1. γ′-AlNi3, Nb_Al, 1 in 8: PBEsol (remark: doubtful) net spin moment of the cell 2.88 μB
2. SbTeBr (P3m1), two-dimensional (2D) nanosheet, 2 layers: LDA (remark: doubtful) ionization energy 6.2 eV
3. Zr6N2O (Pnnm), (001) surface, 9.7 Å film: r2SCAN mean distance to the nearest neighbour 2.186 Å, distance between the film's outermost nuclei 8.139 Å, shortest distance between two atoms 2.068 Å
4. AlYO3 (Pmc2_1), (110) surface plane, 11.8 Å film: r²SCAN+D3(BJ)-ATM electron affinity 2.0 eV
5. CdIn2Se4 (I-42m), neutral Cd vacancy, 28-atom cell: r2SCAN (remark: doubtful: the cell, or its vacuum, may be too small for this result) mean outward shift of the defect site's first shell of neighbours 0.225 Å, largest shift of a host atom 0.672 Å
6. scheelite WCaO4: HISS computed widest gap near the Fermi level 6.616 eV, computed gap between filled and empty levels 6.616 eV
7. Ag7Sn (Fm-3m), Ge substituting for Sn, 1 in 4: r2SCAN substitution energy 0.5 eV
8. CoNiMn2 (P4/mmm): PBEsol+DMFT largest lasting moment of a d shell in the paramagnet 3.475 μB, largest instantaneous moment of a d shell 3.644 μB
9. Zn4Au2Zr3 (C2/m): HSE06 (remark: doubtful: it includes the strain energy of another functional's geometry) formation energy -0.4 eV per atom
10. Ir3Si (I4/mcm), Ta_Ir (13-fold site), 1 in 24: vdW-DF-cx (remark: doubtful: it includes the strain energy of another functional's geometry) substitution energy -1.0 eV
11. CmO2 (Fm-3m), Cl_O, 1 in 16: PBEsol net spin moment of the cell 49 μB, largest spin moment on one atom 5.826 μB
12. Al2MnGe (Cmcm): PBEsol+SOC density of states within about 0.2 eV of the Fermi level 0.468 states/eV per atom, largest spin moment on one atom 0.427 μB, largest orbital moment on one atom, in size 0.010 μB
13. AlPd2Ba (R-3m), V_Ba^×, 52-atom cell: r²SCAN+rVV10 density of states within about 0.4 eV of the Fermi level 0.438 states/eV per atom
14. Fe2Rh3Cu (P-3m1), (10-10) surface, 10.8 Å film: r2SCAN magnetic moment 1.6 μB per atom
15. ZnTlCl3 (C2/m), (001) surface plane, 14.6 Å film: r2SCAN electron affinity 2.8 eV
16. MnCo2Sn (Fm-3m), Bi substituting for Mn, 1 in 8: BEEF-vdW density of states within about 0.4 eV of the Fermi level 0.389 states/eV per atom, spin polarisation near the Fermi level 43.79 %, net spin moment of the cell 38.1 μB, largest spin moment on one atom 3.299 μB
17. LaSrBaO3 (C2/c): MACE-MPA-0 (machine-learned potential) transverse speed of sound in a polycrystal 2.604 km/s, elastic Debye temperature 319.9 K
18. YSeF (P6_3/mmc), (11-20) surface plane, 7.9 Å film: vdW-DF2 (remark: doubtful: it includes the strain energy of another functional's geometry) surface energy 0.7 J/m²
19. Sn2GeSe3 (P3m1), (11-20) surface plane, 8.2 Å film: r2SCAN ionization energy 4.8 eV
20. CsI2Br (Pnma), (001) surface plane, 14.5 Å film: HISS+SOC computed band gap 3.2 eV
21. HfPbTl2S4 (C2/c), Hf_i^×, 32-atom cell: r2SCAN computed widest gap near the Fermi level 0.716 eV, computed gap between filled and empty levels 0.000 eV
22. Zr6CoIn2 (P-62m): MACE-MPA-0 (machine-learned potential) formation energy -0.3 eV per atom
23. CrMo4 (I4/m), (110) surface plane, 4.9 Å film: HSE06 (remark: doubtful: it includes the strain energy of another functional's geometry) surface energy 3.5 J/m²
24. Cd2Zn4NiMn (P4/mmm): PBEsol+DMFT largest lasting moment of a d shell in the paramagnet 2.944 μB, largest instantaneous moment of a d shell 3.164 μB
25. Hf8C5N3 (R-3m), V_C^× (site 2 of 3), 32-atom cell, from the pure elements: LDA (remark: doubtful: it includes the strain energy of another functional's geometry) formation energy 2.0 eV
26. HgKSe, thin film exposing the (001) face, about 7 Å thick (on the ordered crystal's own axes), with Rb for the outermost K: HSE06@PBE computed smallest direct gap 1.752 eV
27. SnSrO3 (Imma), Si_Sn, 12.5% Si: B3LYP+SOC computed widest gap near the Fermi level 3.283 eV, computed gap between filled and empty levels 3.283 eV; vs experiment: undoped SnSrO3 (orthorhombic perovskite, Pnma): band gap 4.27 eV (indirect)
28. SnNi5Ge (P4/mmm), Sb_Ge, 1 in 4: optB88-vdW substitution energy 0.7 eV
29. CdCu2SiS4 (Pmn2_1), vanadium incorporated on the Cd sublattice, 1 in 4: HSE06 substitution energy -0.8 eV
30. Bi2SnAu (Pmmn), (100) surface plane, 3.9 Å film: mBEEF work function 4.4 eV
31. Pt2YLa (Amm2), (010) surface plane, 5.7 Å film: HISS work function 3.3 eV
32. CaGeN (P4/nmm), V_Ge^×, 24-atom cell: PBEsol density of states within about 0.4 eV of the Fermi level 0.206 states/eV per atom